Computed values

Formula	System	Theory	Remark	Result
beta-SiC	substitutional Fe impurity at the Si site, 3C polytype, charge +2, spin 1, about Td symmetry, nucleus: C with 4 Si at 1.88 to 1.90 Å, 4.74 Å from the atom with the most spin, mean of 12 alike	r2SCAN on HSE06 geometries	may be spin-contaminated; in a test radical the isotropic part was over 25% off the all-electron value	¹³C Fermi contact term a 0.19 MHz; dipolar ¹³C hyperfine coupling constant T (A∥ = a_iso + 2T) -0.41 MHz
diamond (C)	Sn–vacancy pair, charge +1, spin 1/2, about C2h symmetry, nucleus: C with 4 C at 1.51 to 1.55 Å, 1.51 Å from the atom with the most spin, mean of 2 alike	DD-PBE0 on HSE06 geometries	-	¹³C Fermi contact term a -8.13 MHz; dipolar ¹³C hyperfine coupling constant T (A∥ = a_iso + 2T) 0.78 MHz; spin density integrated over the atom's Voronoi cell 0.000 electrons